First-principles data

crystal	theory	result
Fm-3m SrF2(111) on P63/mmc WS2(0001)	r2SCAN+rVV10 with HSE06 band edges	hole barrier from SrF2 into WS2 -3.63 eV; electron barrier from WS2 into SrF2 3.93 eV
film of MoS2(0001) [R3m] on InAs(111)A [F-43m]	r2SCAN+rVV10 with HSE06 band edges	hole barrier from MoS2 into InAs -0.84 eV; electron barrier from InAs into MoS2 0.28 eV